Calculated properties

polar o-phase (Pca21) ZrO$_{2}$ (011) film with 8 layers of metal ions and vacuum on both sides, polar axis along c, 3 H$_{2}$O adsorbed on each surface and 1 H⁺ transferred from the positive to the negative surface per 38 Å² cell by one-shot HSE06 on r2SCAN+rVV10 orbitals and geometries (remark: not checked against measurements; some molecules are loosely bound and turn easily; sensitive to the arrangement of H; the k-mesh can miss a band edge) => depth of the bulk conduction band minimum below the vacuum level of the positive polar face 1.63 eV, χ (bulk CBM, P⁻ surface) 1.85 eV
a free-standing (101) film of 8 cation layers cut from polar orthorhombic (Pca21) HfO2, polar axis c, 1×2 cell, with 1 × (O²⁻ added on the positive face and O²⁻ taken off on the negative face) per 73 Å² cell by r2SCAN+rVV10 (remark: not checked against measurements; the k-mesh can miss a band edge) => depth of the bulk conduction band minimum below the vacuum level of the positive polar face 2.27 eV, χ (bulk CBM, P⁻ surface) 1.64 eV
substrate-free Hf$_{0.5}$Zr$_{0.5}$O$_{2}$ film 8 cation layers thick, cut parallel to the (100) plane of the tetragonal P42/nmc crystal, indexing cell 3.6 × 3.6 × 5.2 Å, alternate-plane Hf/Zr order, substitution per face: 1 × (2 F for one O) per 37 Å² by HSE06 on r2SCAN+rVV10 geometries (remark: not checked against measurements; it may have no barrier to the lower form; only metastable; the k-mesh can miss a band edge) => E$_{vac}$ − E$_{CBM}$(bulk) averaged over both faces 3.20 eV